Calculated properties

crystal	space group	system	method	remark	result
gaseous BMe2(NH3)	-	name: amminedimethylboron	ωB97M-V without VV10//ωB97X-D3(BJ)	-	dipole moment μ 4.57 D
dissociation of adsorbed CH3NH2 into adsorbed CH3 and NH2 on the Al-terminated Al3Ta(110) surface	-	-	harmonic transition-state theory on rev-vdW-DF2	this method missed its lab check on barriers	decadic logarithm of the forward rate coefficient in s⁻¹ at 200 °C -4.2; decadic logarithm of the forward rate coefficient in s⁻¹ at 300 °C -0.9; decadic logarithm of the forward rate coefficient in s⁻¹ at 400 °C 1.4; log₁₀(k_−1/s⁻¹), reverse step, per site with θ = 1 for each reacting adsorbate, T = 300 °C -9.7; log10 of the reactive sticking probability at 300 °C -8.5
hydroxylated α-Al2O3(0001) surface with 15.3 bridging OH groups per nm²	-	O atom (in a molecule with no bond to the surface; bonded to H and C; accepting an H bond from O, donating an H bond to O) of intact adsorbed hexafluoroacetylacetone (enol), coverage 0.73 per nm²	r2SCAN+rVV10	at best metastable, as a reacted form is lower	r(O-H) 1.01 Å; r(O-C) 1.31 Å; H···A hydrogen-bond length (accepted from O) 2.24 Å; length of the hydrogen bond donated to oxygen, measured between H and the acceptor 1.65 Å; height h above the top non-H atom of the adsorbate-free slab 2.8 Å
Mo(110) + 14.3 F/nm² (adsorbed on the bare surface)	-	0.84 nm² cell	r2SCAN+rVV10	-	pre-modification mean Bader charge of surface Mo that becomes bonded to 2 added F -0.07 e; mean net atomic charge (Bader) after modification, surface Mo with 2 added F neighbours 0.53 e; initial mean bond distance to back-bonded Mo neighbours, intact bonds, for surface Mo that takes up 2 added F 2.695 Å; mean d(Mo–Mo) of intact back bonds, post-modification, surface Mo with 2 added F 2.694 Å
aqueous conversion of [MoF2(OH)2(H2O)2] (distorted octahedral, triplet) to [MoOF2(H2O)3] (octahedral, singlet)	-	balanced by liquid water	ωB97M-V/SMD//B3LYP-D4 with no outer waters	not checked against measurements	change in standard Gibbs free energy at 25 °C 28.5 kJ mol⁻¹
rutile SnO2	P42/mnm	Y on Sn's site, in its lowest form at each charge	hybrid DFT (HSE06)	not checked against measurements	relaxation volume ΔV_rel of the 0 charge state 10.8 Å^3
gas-phase dissociative ionization e⁻ + GaH3(thf) → GaH3⁺ (as loosely held pieces) + THF + 2 e⁻	-	thf: tetrahydrofuran	PBE0-D3(BJ)//ωB97X-D3(BJ)	not checked against measurements	thermochemical reaction threshold ΔE(0 K) 10.77 eV
reaction Ni(acac)* + H* → Ni* + Hacac* on Al/Ni-terminated NiAl(110)	-	Hacac: acetylacetone (enol), acac: acetylacetonate	harmonic transition-state theory on optB88-vdW//rev-vdW-DF2	the same calculation in rev-vdW-DF2 missed its lab check on barriers; the saddle is only one stage's, and another may be higher; DFT didn't follow the whole path	lg(kf/s⁻¹) at 200 °C, site-normalised, unit coverages -2.6; lg(kf/s⁻¹) at 300 °C, site-normalised, unit coverages 0.1; lg(kf/s⁻¹) at 400 °C, site-normalised, unit coverages 1.8; log₁₀(k_−1/s⁻¹), reverse step, per site with θ = 1 for each reacting adsorbate, T = 300 °C 13.0